DFT results

Crystal	Symmetry	Case	Functional	Distance from the Cr atom to its nearest neighbour, Be (charge -4) [Å]
wurtzite beryllium monoxide	P6_3mc	Cr_i	r2SCAN	2.02